GGA-PBE run on HfTiGe2Si2 (F222), (110) surface, 10.9 Å film finished: density of states N(E) averaged over approximately E_F ± 0.2 eV = 0.501 states/eV per atom
LDA run on Ga₂Al₂NP₃ (Cm) finished: calculated bandgap = 0.93 eV
SCAN run on InGaS2 (R3m) finished: electron band mass = 0.19 m0
r²SCAN run on InAlAsBi (R3m), (112̄0) facet, 11.2 Å slab finished: CBM depth below vacuum = 4.07 eV
LDA run on SnSiGe2 (P3m1), under +2% of biaxial strain in the (0001) plane finished: unit-cell parameter a = 4.146 angstrom, cell parameter along the c axis = 6.703 angstrom
GGA-PBE run on Cu3TaSe4 (P-43m) finished: formation energy from the elements = -0.52 eV per atom
HSE06@PBE run on W₂SSe₃ (C2/m), 2D sheet, 1L finished: calculated lowest direct band-gap energy E_dir = 2.174 eV
LDA run on Ir₂NiSi₆ (Immm), (100) facet, 3.9 Å slab finished: electron work function = 5.02 eV
AM05+U run on loellingite iron diarsenide, Co_Fe, 1-in-8 replacement finished: total spin moment per cell = 9.082 μ_B, highest spin magnetic moment among all atomic sites = 1.941 μ_B
GGA-PBEsol run on HfZr3O8 (Pmm2), neutral O vacancy (site 5 of 6), 24-atom cell finished: greatest distance moved by any host atom = 0.094 angstrom
PBEsol+U run on TiHfTaNbO8 (P-1) finished: highest spin magnetic moment among all atomic sites = 0.726 μ_B
GGA-PBEsol run on Nb₃V₃As₂ (R32) finished: mass per unit volume = 8.227 g/cm^3, mean distance to the closest neighbouring atom = 2.508 angstrom, unit-cell parameter a = 6.929 angstrom, cell parameter along the c axis = 8.467 angstrom, average nearest-neighbor distance around V (CN = 14) = 2.841 angstrom, average nearest-neighbor distance around Nb (CN = 14) = 2.849 angstrom
GGA-PBEsol run on fergusonite yttrium orthoniobate (C2/c), Ta_Nb, 1-in-4 replacement finished: energy of substitution = -0.40 eV
LDA run on CsRbI₂, slab cut parallel to the (112̄0) plane, t_film ≈ 11 Å, surface ∥ parent {110}_cubic finished: CBM depth below vacuum = 2.20 eV
LDA run on Li2GaPTe (P4/mmm), (110) surface, 10.1 Å film (remark: doubtful) finished: density of states N(E) averaged over approximately E_F ± 0.2 eV = 0.271 states/eV per atom
PBE+D3(BJ) run on W₂MoS₄Se₂ (Cm), 2D sheet, 1L finished: hole eff. mass (directional harmonic avg.) = 0.506 m0
MACE-MPA-0 (machine-learned potential) run on MgOsO₃ (R3̄c) finished: arithmetic mean of the Voigt and Reuss shear moduli = 49.10 GPa, E_Hill = 134.9 GPa, C11 = 346.1 GPa, C12 = 230.7 GPa, C13 = 149.1 GPa, C33 = 146.5 GPa
PBE+D3(BJ) run on γ-gallium monoselenide (R3m), 2D sheet, 2-layer-thick film finished: CBM depth below vacuum = 3.97 eV; vs experiment: GaSe (phase not stated): electron affinity 3.35 eV
GGA-PBEsol run on sellaite (magnesium difluoride), Cu_Mg, -2.4% biaxial strain in the (001) plane, 1/8 doping finished: unit-cell parameter a = 4.514 angstrom, cell parameter along the c axis = 3.128 angstrom, doped-site bond distance d_avg, averaged over the 6 nearest neighbours = 2.014 angstrom, atomic volume change ΔΩ/Ω_0 = 0.685 %
vdW-DF run on Li3BN2 (P42/mnm), Zn substituting for B, 1 in 4 (remark: doubtful: the moment doesn't fit the electron count, so bands are partly filled on this k-mesh) finished: calculated largest eigenvalue gap in the neighborhood of the Fermi level = 2.729 eV, calculated HOMO-LUMO energy gap ΔE_HL = 0.000 eV
PBE+D3(BJ) run on zinc monoxide finished: calculated lowest direct band-gap energy E_dir = 0.826 eV; vs experiment: band gap 3.4 eV (298 K)
rev-vdW-DF2 run on diantimony trisulfide (R3̄m) (remark: doubtful: the gap is so narrow that the bands may be inverted) finished: electron band mass = 0.18 m0
HSE06@PBE run on SnSi7 (C2/m) finished: calculated bandgap = 0.78 eV
PET-OMat-S (machine-learned potential) run on orthorhombic stannous sulfide (Pnma) (remark: doubtful: it includes the strain energy of another functional's geometry) finished: formation energy from the elements = -0.45 eV per atom; vs experiment: formation enthalpy -100 kJ/mol, or -0.5182 eV/atom (298 K)